First-principles data

compound & case & method & remark & RMS field spread σ_B of the whole In, Ga and H EPR hyperfine pattern about its center of gravity [mT] & RMS field spread σ_B of the whole In, Ga and H EPR hyperfine pattern about its center of gravity (largest single-nucleus contribution excluded) [mT] & spin participation ratio (as a fraction of a cell of about 170 atoms) \\
\hline
low-density amorphous InGaZnO₄ (4.75 g/cm³) & O vacancy (charge +1; the missing O was bonded to 2 In and 1 Ga; nearest metals Ga at 1.7 Å, In at 2.3 Å, In at 2.3 Å, Ga at 3.3 Å and Zn at 3.3 Å) & DFT-r2SCAN & not checked against measurements; a learned potential made the glass; this form is never the stable one in HSE06 & 95.4 & 54.1 & 0.047 \\